Calculated properties

1. free-standing (101) slab of tetragonal (P42/nmc) ZrO2 with 5 cation layers, indexed on a 3.6 × 3.6 × 5.2 Å cell, with 3 HCl taken up on each face per 45 Å² cell: one-shot HSE06 on r2SCAN+rVV10 orbitals and geometries (remark: not checked against measurements; sensitive to the arrangement of H; the k-mesh can miss a band edge) VBM depth below the mean vacuum level of the two faces 8.27 eV, electron affinity χ (two-surface average) 3.25 eV, calculated band-gap energy (counting any surface states) 5.02 eV